Formula & Symmetry & Case & Theory & Remark & Result \\
\hline
the gas-phase reaction HfI4 + HOSiH2OSiH2OH → Hf(OSiH2OSiH2OH)I3 + HI & - & second reactant: a molecular model of a pair of neighbouring silanols; surface modeled: silica & transition-state theory with Eckart tunneling on r2SCAN-D4//ωB97X-D3(BJ) & not checked against measurements; a proton relay through the neighboring OH wasn't searched, and can be far lower; another of the model's groups binds in the highest saddle, which may lie too low; overstated, as the saddle lies below the reactants & log10 of the bimolecular rate constant in cm³/(molecule·s) at 100 °C (high-pressure limit) -9.8; log10 of the bimolecular rate constant in cm³/(molecule·s) at 200 °C (high-pressure limit) -10.8; log10 of the bimolecular rate constant in cm³/(molecule·s) at 300 °C (high-pressure limit) -11.7; log10 of the bimolecular rate constant in cm³/(molecule·s) at 400 °C (high-pressure limit) -12.3 \\
the reaction TiBr4* + SiCl3* → TiBr3* + SiBrCl3* on Si/Ti-terminated C54-TiSi2(131) (axes a < b < c) & - & - & RPBE//rev-vdW-DF2 & close to its periodic image, so may depend on the cell's size; further bonds break past the saddle & reaction barrier referenced to the separately adsorbed reactants 1.36 eV \\
cubic InAs & No. 216 & Y(In), neutral defects at 1e20 cm⁻³ & r2SCAN + T-matrix and Boltzmann transport & this method missed its lab check; the host's gap nearly or wholly closes in this functional & phononic thermal conductivity kph at 200 K 19.2 W m-1 K-1; phononic thermal conductivity kph at 400 K 10.6 W m-1 K-1; phononic thermal conductivity kph at 600 K 7.23 W m-1 K-1 \\
rutile TiO2 with 1 Zr for Ti in 8 formula units & - & (110) film clamped to the lattice of IrO2, space group P1, the ideal rutile cell's axes a ≤ b & r2SCAN+rVV10 & not checked against measurements; for one orientation of the dopants; the cell is polar, so this may be a frozen ferroelectric's response; undoped rutile TiO2 comes out much too soft; includes local shifts around the defects & ionic polarisation (point-charge model, formal valences) 23.0 μC/cm² \\
gas-phase reaction SiH3N(C(CH3)(NCH3))(CH3) → SiH3NC(CH3)(NCH3) + CH3 & - & - & optB88-vdW//PBE0-D3(BJ) & not checked against measurements; a species has a lower, rearranged form & ΔrH(298 K) 325.5 kJ mol⁻¹ \\
clean (0001) facet of Ru & - & reaction Ru(tmm)(CO)3 → Ru(tmm)(CO)3* (between the inhibitors; Ru(tmm)(CO)3 = tricarbonyl(trimethylenemethane)ruthenium) at a full inhibitor layer of (dimethylamino)trimethylsilane (bound by SiMe3(NMe2) → SiC5H14N* + ½ H2; 1.9 per nm²), 1.57 nm² periodic slab model & r2SCAN+rVV10 & not checked against measurements; the inhibitors move aside, over an unknown barrier & reaction energy before product desorption, relative to the separated reactants -2.16 eV \\
AlCl4* → AlCl3* + Cl* on the Al-terminated RuAl(100) surface & - & - & harmonic transition-state theory on rev-vdW-DF2 & this method missed its lab check on barriers & log10 of the rate constant of the forward reaction in s⁻¹ at 200 °C 10.5; log10 of the rate constant of the forward reaction in s⁻¹ at 300 °C 10.9; log10 of the rate constant of the forward reaction in s⁻¹ at 400 °C 11.2; log10 of the reverse rate constant in s⁻¹ at 300 °C, per site at unit coverages 10.1 \\
gaseous ZnCl2(C2H4) & - & name: dichloro(ethylene)zinc & CCSD(T)//ωB97X-D3(BJ) & not checked against measurements; DFT may falsely share the charge between the ion's pieces & AIE (cation is a loosely bound fragment complex) 10.08 eV \\
(111)/(100) interphase boundary between fcc copper and ThSi2-structure LaSi2 & - & bottom-to-top order, 22:2 surface-cell match, maximum strain 2.5%, 12° twist between close-packed rows of successive crystals & r2SCAN + Landauer transport & this method missed its lab check on sharp joins of pure metals; an idealized interface & resistance-area product 1.47 fΩ m²; mean electron reflection probability for incidence from the lower Cu 69.4 %; R̄ (incident from the upper LaSi2) 31.4 %; Landauer conductance per unit cross-sectional area 0.3420 ×10¹⁵ S/m² \\
CH3CH2CH2CH adsorbed on N/Ti-terminated TiN(100) & - & - & rev-vdW-DF2 & - & q_ads (Bader) -0.13 e; adsorption-induced work function change at a coverage of one adsorbate per 1.07 nm² -0.20 eV; highest harmonic wavenumber of the adsorbate 3009 1/cm \\
rutile-structured TiO2 & - & (111) film strained 50% of the way to the lattice of SnO2, space group Cc & r2SCAN+rVV10 & not checked against measurements & energy of the strained cell relative to the stress-free cell 42.1 meV per formula unit; avg. in-plane stress (tensile +, compressive −) 8.0 GPa; in-plane film strain due to the basal lattice mismatch (positive if tensile) 1.78 %; c-parameter misfit strain imposed on the film plane (+ tensile, − compressive) 4.24 % \\
Al(CH3CH(CH2)CH3)2(MeC(NMe)2)* dissociation to Al(CH3CH(CH2)CH3)(MeC(NMe)2)* + CH3CH(CH2)CH3* on Al/Rh-terminated RhAl(110) & - & Me-amd: N,N'-dimethylacetamidinate & harmonic transition-state theory on optB88-vdW//rev-vdW-DF2 & the same calculation in rev-vdW-DF2 missed its lab check on barriers & log10 of the rate constant of the forward reaction in s⁻¹ at 200 °C 9.5; log10 of the rate constant of the forward reaction in s⁻¹ at 300 °C 10.2; log10 of the rate constant of the forward reaction in s⁻¹ at 400 °C 10.7; log10 of the reverse rate constant in s⁻¹ at 300 °C, per site at unit coverages 5.0; log10 of the reactive sticking coefficient at 300 °C 0.0 \\